DFT results

According to DFT-PBEsol, ScSF [Pnma, #62] has a volume per atom of 15.8 Å3/atom.

According to DFT-PBEsol, Sc₂InGa₂N₅ [C2/m, #12] has a Debye temperature from elastic wave velocities of 634.9 K.

According to PET-OMAD-S (machine-learned potential), Cu2Sn3 [P-3m1] (remark: without LO-TO splitting) has a highest Γ-point phonon frequency of 160 cm-1.

At the DFT-r2SCAN level, Hf3ZrO8 [P-43m] shows a volume per atom of 10.9 Å3/atom.

At the TASK level, Ba₂LaRuO₆ [R3̄, #148] (+2% [0001] uniaxial strain) (remark: not the ground state) shows a net magnetic moment μ of 0.30 μB/atom.

At the DFT-PBEsol level, LaScGa₂ [P4/mmm, #123] shows a ΔE_f of -0.61 eV per atom.

At the DFT-r2SCAN level, Cd₃As₂O₈ [P1̄, #2] (remark: without LO-TO splitting) shows a highest Γ-point phonon frequency of 842 cm-1.

According to PET-OMAD-S (machine-learned potential), W₂NbAl [P4₂/mmc, #131] has a volume per atom of 15.7 Å3/atom.

According to DFT-r2SCAN, Mn6MoW2 [Fmmm] (remark: doubtful) has an avg. distance from W to its 14 NNs of 2.817 Å.

According to DFT-HSE06, BaSrPd₄Sn₄ [P1̄, #2] has a ΔE_f of -0.83 eV per atom.

At the M08-SO level, AuGaTe2 [P1] (+1% biaxial strain in the (001) plane, other dimensions held) shows a calculated energy gap of 2.63 eV.

According to DFT-r2SCAN, MgGa₂SnN₄ [I4̄2m, #121] has a hole effective mass m_h* harmonically averaged over directions of 0.420 m₀, a polycrystalline shear modulus in the Voigt-Reuss-Hill approximation of 83.62 GPa, a VRH-averaged elastic modulus E of 214.2 GPa, a second-order elastic constant C11 of 219.0 GPa and a second-order elastic constant C12 of 132.6 GPa.